- amorphous InGaZnO4, Zn atom (bonded to 5 O; 3.44 Å from the defect) at interstitial H (charge +1; as a hydroxyl; nearest metals Ga at 2.3 Å, Ga at 2.4 Å, Zn at 2.6 Å, Zn at 2.6 Å and Ga at 2.9 Å): HSE06 on r2SCAN geometries (remark: such values missed their lab check; a learned potential made the glass) ⁶⁷Zn quadrupolar coupling constant C_Q -12.8 MHz